Computed values

When STeTh (space group Pnma) is calculated with HSE06, on r2SCAN+rVV10's cells, the HSE06 band gap volume deformation potential is 3.97 eV and the pressure coefficient of the HSE06 band gap is -44.9 meV per GPa.